Simulation summary

Calculations on an uncharged 180° domain wall in an SnS-type monolayer of GeS (started between two rows, two walls per 10 cells) with PBEsol (remark: not checked against measurements; the wall may be at a saddle, and functionals differ widely) yield a DW energy EDW (negative if the striped state is preferred) of 62.64 meV/Å, a wall width (from the steepest gradient between rows) of 5.7 Å and a peak polar displacement between the walls normalised to that of the uniformly polarised layer of 0.98.
Calculations on an uncharged 180° domain wall in an NbOI2-type monolayer of NbOBr2 (at +2% strain along the metal-oxygen chain axis with the other axis held, started within a pair of chains, two walls per 4 cells) with LDA (remark: not checked against measurements; the wall may be at a saddle, and functionals differ widely) yield a DW energy EDW (negative if the striped state is preferred) of 0.88 meV/Å, a wall width (from the steepest gradient between rows) of 3.1 Å and a peak polar displacement between the walls normalised to that of the uniformly polarised layer of 1.
With r²SCAN+rVV10, we obtain for an uncharged 180° domain wall in an SnS-type monolayer of GeSe (started between two rows, two walls per 10 cells) (remark: not checked against measurements; the wall may be at a saddle, and functionals differ widely) a DW energy EDW (negative if the striped state is preferred) of 160.98 meV/Å, a wall width (from the steepest gradient between rows) of 3.7 Å and a peak polar displacement between the walls normalised to that of the uniformly polarised layer of 1.03.